DFT results

When ZrCoNiAl in F4̄3m, #216 is calculated with r2SCAN, the L* value is 78, the color coordinate a* is 1, the yellowness (b*) is 16 and the colour coordinate C* (CIELAB) is 16.
We ran r2SCAN on Sr₉Tl₄H in I4/m, #87 and found that its L* value is 76, its color coordinate a* is 2, its yellowness (b*) is 4 and its colour coordinate C* (CIELAB) is 5.
We ran r2SCAN on Sc₃NiRh₂Sn₃ in P6̄2m, #189 and found that its L* value is 75, its color coordinate a* is 1, its yellowness (b*) is 0.00 and its colour coordinate C* (CIELAB) is 1.
We ran r2SCAN on Zr₅Ge₂Bi₂ in Cmce, #64 and found that its L* value is 72, its color coordinate a* is 0.00, its yellowness (b*) is 4 and its colour coordinate C* (CIELAB) is 4.
When MgPtAg in C2/m, #12 is calculated with r2SCAN, the L* value is 84, the color coordinate a* is -2, the yellowness (b*) is 8 and the colour coordinate C* (CIELAB) is 8.
When CaRhSb2 in P4/nmm is calculated with r2SCAN, the L* value is 82, the color coordinate a* is -5, the yellowness (b*) is 14 and the colour coordinate C* (CIELAB) is 14.
We ran r²SCAN+rVV10 on La₂PS in R3̄m, #166 and found that its L* value is 53, its color coordinate a* is -10, its yellowness (b*) is -12 and its colour coordinate C* (CIELAB) is 16.
We ran r2SCAN on SrPd₂Al₅ in Immm, #71 and found that its L* value is 78, its color coordinate a* is 1, its yellowness (b*) is -3 and its colour coordinate C* (CIELAB) is 3.
When HfTiZnC in R3m, #160 is calculated with r2SCAN, the L* value is 70, the color coordinate a* is 9, the yellowness (b*) is -5 and the colour coordinate C* (CIELAB) is 10.
We ran r2SCAN on PdAu₃ in Pmmn, #59 and found that its L* value is 79, its color coordinate a* is 0.00, its yellowness (b*) is 4 and its colour coordinate C* (CIELAB) is 4.
We ran r2SCAN on YPt₂Cu₃ in P6/mmm, #191 and found that its L* value is 81, its color coordinate a* is -1, its yellowness (b*) is 7 and its colour coordinate C* (CIELAB) is 7.
When NiInGa in F4̄3m, #216 is calculated with r2SCAN, the L* value is 74, the color coordinate a* is 10, the yellowness (b*) is -14 and the colour coordinate C* (CIELAB) is 17.
We ran r2SCAN on WCr₅ in Cmmm, #65 and found that its L* value is 81, its color coordinate a* is -2, its yellowness (b*) is 1 and its colour coordinate C* (CIELAB) is 2.
When Zr5Pb3P in P63/mcm is calculated with r2SCAN, the L* value is 76, the color coordinate a* is -1, the yellowness (b*) is 6 and the colour coordinate C* (CIELAB) is 6.
When V₂Ru₃Zn in P4/mmm, #123 is calculated with r2SCAN, the L* value is 85, the color coordinate a* is 0.00, the yellowness (b*) is 1 and the colour coordinate C* (CIELAB) is 1.
When Sc₃Zr₄TaN₈ in R3̄m, #166 is calculated with r2SCAN, the L* value is 94, the color coordinate a* is -14, the yellowness (b*) is 53 and the colour coordinate C* (CIELAB) is 55.
We ran r2SCAN on Eu2Cu6P5 in I4/mmm and found that its L* value is 70, its color coordinate a* is -3, its yellowness (b*) is -2 and its colour coordinate C* (CIELAB) is 4.
We ran r2SCAN on TiVWIr in F4̄3m, #216 and found that its L* value is 82, its color coordinate a* is 2, its yellowness (b*) is -2 and its colour coordinate C* (CIELAB) is 3.
When CsPaPt₂Sb₂ in P3̄m1, #164 is calculated with r²SCAN+rVV10, the L* value is 69, the color coordinate a* is -2, the yellowness (b*) is 5 and the colour coordinate C* (CIELAB) is 5.
We ran r2SCAN on Ho₂NiAs₂ in P6₃/mmc, #194 and found that its L* value is 70, its color coordinate a* is -1, its yellowness (b*) is 3 and its colour coordinate C* (CIELAB) is 3.
When BaBi₂ in P2₁/m, #11 is calculated with r²SCAN+rVV10, the L* value is 76, the color coordinate a* is 0.00, the yellowness (b*) is -1 and the colour coordinate C* (CIELAB) is 1.
When V₂MnNi₉ in P4/mmm, #123 is calculated with r2SCAN, the L* value is 86, the color coordinate a* is 0.00, the yellowness (b*) is 0.00 and the colour coordinate C* (CIELAB) is 1.
When Ti₂MoIn in P4/mmm, #123 is calculated with r2SCAN, the L* value is 79, the color coordinate a* is 0.00, the yellowness (b*) is 1 and the colour coordinate C* (CIELAB) is 1.
We ran r2SCAN on Zr₂MnFe₃ in P6₃/mmc, #194 and found that its L* value is 81, its color coordinate a* is -1, its yellowness (b*) is 3 and its colour coordinate C* (CIELAB) is 3.
We ran r2SCAN on Pd₃AuAl₂ in P2₁/m, #11 and found that its L* value is 80, its color coordinate a* is 2, its yellowness (b*) is 8 and its colour coordinate C* (CIELAB) is 9.
When CaMg₂Zn₁₀ in Fmmm, #69 is calculated with r2SCAN, the L* value is 90, the color coordinate a* is 0.00, the yellowness (b*) is 1 and the colour coordinate C* (CIELAB) is 1.
When La2Ni3Ga2 in Cmcm is calculated with r2SCAN, the L* value is 79, the color coordinate a* is 0.00, the yellowness (b*) is 2 and the colour coordinate C* (CIELAB) is 2.
When Mg₆Ir₅In in Cmmm, #65 is calculated with r2SCAN, the L* value is 84, the color coordinate a* is -2, the yellowness (b*) is 7 and the colour coordinate C* (CIELAB) is 8.
When Mg₂Ni₃Si in P6₃/mmc, #194 is calculated with r2SCAN, the L* value is 79, the color coordinate a* is 2, the yellowness (b*) is 8 and the colour coordinate C* (CIELAB) is 9.
When La₂NiPt₃Ga₄ in P4̄m2, #115 is calculated with r2SCAN, the L* value is 78, the color coordinate a* is 1, the yellowness (b*) is 6 and the colour coordinate C* (CIELAB) is 6.
When Ba2PtAg2 in C2/m is calculated with r2SCAN, the L* value is 71, the color coordinate a* is 2, the yellowness (b*) is 3 and the colour coordinate C* (CIELAB) is 4.
When Ba2PtSb3 in Fmmm is calculated with r²SCAN+rVV10, the L* value is 72, the color coordinate a* is 2, the yellowness (b*) is -1 and the colour coordinate C* (CIELAB) is 2.